3R-AlCuO2, Se dopant on an Al site, 1 out of 7; HSE06; calculated widest gap near the Fermi level 1.941 eV; calculated gap between filled and empty levels 1.941 eV; net spin moment of the cell 1 μB; largest spin moment on one atom 0.428 μB
monoclinic AlGaZn3N4 in Cc, neutral Zn on the Ga site, 36-atom supercell; LDA; net spin moment of the cell 0.989 μB; largest spin moment on one atom 0.316 μB
AgAu2VSe4 in P-42m; SevenNet-l3i5 (machine-learned potential); volume 31.0 Å³ per atom
tetragonal CaSrSb(100) in I4/mmm, t_film = 4.8 Å; HSE12s; electron affinity 2.05 eV
hexagonal Nb2SSe3 in P-6m2, neutral S on the Se site (site 3 of 3), 36-atom supercell; r2SCAN+D3(BJ); density of states within about 0.4 eV of the Fermi level 0.708 states/eV per atom
monoclinic Al5In2P3Sb4 in Cm, neutral Sb vacancy (site 2 of 4), supercell size: 42 atoms, reference: pure elements; r²SCAN; defect formation energy 3.71 eV
RuWV4, slab model of the (110) surface, ~8 Å thick; PBEsol; work function 4.79 eV
tetragonal BiSc4Te3 in I4/mmm; SCAN (remark: doubtful: it includes the strain energy of another functional's geometry); energy of formation -1.12 eV per atom
antiperovskite PdCo3N, neutral interstitial H atom, 35-atom supercell; PBEsol; density of states within about 0.4 eV of the Fermi level 1.052 states/eV per atom; spin polarisation near the Fermi level -58.32 %; net spin moment of the cell 33.83 μB; largest spin moment on one atom 1.497 μB
monoclinic Mo2WS3Te3 in Cm; r2SCAN+D3(BJ); lattice constant a 16.32 Å; lattice constant b 3.350 Å; lattice constant c 7.628 Å; density 7.405 g/cm³; mean distance to the nearest neighbour 2.515 Å; β of the conventional cell 113.2 °
rhombohedral Ni9ZrMg2 in R-3m, Ti dopant on a Zr site, 1 out of 4; PBEsol; density of states within about 0.4 eV of the Fermi level 1.037 states/eV per atom
orthorhombic Sn2Pb3SeTe4(100) in Imm2, t_film = 4.5 Å; r²SCAN; surface energy 0.20 J/m²
monoclinic Ga2TeS in C2/m, atomically thin sheet, layer number N = 1; HSE06+D3; mean distance to the nearest neighbour 2.422 Å; height between the outermost atoms 5.199 Å; lattice constant a 3.854 Å; lattice constant b 6.601 Å
rhombohedral Sb4Se3 in R-3m, Te dopant on a Se site (site 3 of 3), with 16.7% tellurium; r²SCAN; density of states within about 0.4 eV of the Fermi level 0.098 states/eV per atom
rhombohedral Zn8PtCa3 in R-3m, neutral Ca vacancy (20-fold site), supercell size: 48 atoms, reference: pure elements; HSE06 (remark: doubtful: it includes the strain energy of another functional's geometry); defect formation energy 2.05 eV
orthorhombic NbTa2P(010) in Cmcm, t_film = 14.4 Å; mBEEF; density of states within about 0.2 eV of the Fermi level 0.653 states/eV per atom